Calculated properties

WC predicts that HfSnTi2O8 in P2 has a mean electron mass of 1.27 m_e.
rev-vdW-DF2 gives ZnSn3O4 in P4mm a mean electron mass of 0.57 m_e.
GGA-PBE predicts that ordered Cd0.25Zn0.75S0.5Te0.5 in P-4m2 has a mean electron mass of 0.09 m_e.
GFN1-xTB (tight binding) gives a two-dimensional (2D) nanosheet of ordered W0.5Mo0.5Se2 a mean electron mass of 0.58 m_e.
GGA-PBEsol predicts that ordered InGa0.5Al0.5S3 in Cm has a mean electron mass of 0.16 m_e.
GGA-PBE predicts that ordered Sc0.5In0.5N in R-3m has a mean electron mass of 0.71 m_e.
GGA-PBEsol gives Li2Sn2O5 in Ccc2 a mean electron mass of 0.41 m_e.
AM05 predicts that Pb2SnTiO6 in P4mm has a mean electron mass of 0.51 m_e.
TASK predicts that ordered GeS0.5Se0.5 in P21/c has a mean electron mass of 0.28 m_e.
GGA-PBE gives CdZn7Te8 in R3m (+2% biaxial strain in the (0001) plane) a mean electron mass of 0.07 m_e.
GGA-PBEsol gives zinc metavanadate in C2 (remark: doubtful) a mean electron mass of 3.32 m_e.
GGA-PBEsol gives LuVS4 in I41/amd (-3% uniaxial strain along [110], other dimensions held) a mean electron mass of 0.48 m_e.
GLLB-SC gives Ga4B3P7 in Cm (-1.5% uniaxial strain along [001]) a mean electron mass of 0.35 m_e.
PBE+U gives ordered BaZr0.5Ti0.5O3 in P4/mmm (remark: doubtful) a mean electron mass of 0.80 m_e.
PBEsol+U gives KLaTi2O6 in Amm2 (+2.25% shear strain between [100] and [001]) a mean electron mass of 1.04 m_e.
GGA-PBE gives ordered Hf0.25Zr0.5Ti0.25O2 in P-4m2 a mean electron mass of 1.29 m_e.
GGA-PBEsol gives KLaMg2O4 in P4/mmm (+3% biaxial strain in the (001) plane, other dimensions held) a mean electron mass of 0.32 m_e.
GGA-PBEsol predicts that cubic strontium zirconium trioxide has a mean electron mass of 0.49 m_e.
GGA-PBE gives ordered Hg0.2Zn0.8S in I-4m2 a mean electron mass of 0.14 m_e.
GGA-PBEsol predicts that ordered Mg0.5Zn0.5GeO3 in R3 has a mean electron mass of 0.28 m_e.
GLLB-SC gives a two-dimensional (2D) nanosheet of stannous selenide (+2% biaxial strain in its plane) (remark: doubtful) a mean electron mass of 0.17 m_e.
r²SCAN predicts that Hf3SiO8 in Immm (-2.25% biaxial strain in the (100) plane) has a mean electron mass of 1.03 m_e.
MS2 predicts that 2H-PbI2 in P-3m1 (-2.4% biaxial strain in the (0001) plane) has a mean electron mass of 0.33 m_e.
GGA-PBEsol predicts that carborundum in P3m1 has a mean electron mass of 0.34 m_e. Measurements on SiC (α, P63mc) find an electron mass of 0.6 m_e (averaged effective mass).